Crystal  Space group  Method  Mean Bader charge on lanthanum atoms [e]  Mean Bader charge on iron atoms [e]  Mean Bader charge on arsenic atoms [e]
LaFeAs2  #51  r2SCAN meta-GGA  1.57  0.41  -0.99